When tetragonal La2EuS4 in I-42d is calculated with DFT-r2SCAN (remark: the magnetic order is undecided), the net magnetic moment is 1.00 μB per atom. We ran DFT-PBE on Ta3Os4SiB2 in P4/mbm and found that its volume is 13.4 Å³ per atom. When SnCl2F2 in Cmce is calculated with DFT-r2SCAN, the formation energy is -1.91 eV per atom. When hexagonal K2LiCuTe2 in P-6m2 is calculated with DFT-HSE06, the theoretical least direct gap is 1.91 eV.